amorphous InGaZnO4 of low density (4.75 g/cm³), O atom (bonded to 1 In, 1 Ga and 1 Zn; 2.50 Å from the defect) at an O vacancy (charge 0; the missing O was bonded to 2 In and 1 Ga; nearest metals Ga at 1.9 Å, In at 1.9 Å, In at 2.4 Å, Zn at 3.3 Å and Zn at 3.4 Å) by r²SCAN (remark: such values missed their lab check; a learned potential made the glass; the structure isn't a minimum in HSE06) => nuclear quadrupole coupling constant C_Q of ¹⁷O 4.89 MHz, asymmetry parameter η of the electric field gradient tensor 0.59